First-principles data

Formula	Space group	Theory	Calculated band gap Eg [eV]
Al₆ZnAgHf₄	C2/m	LAK	0.00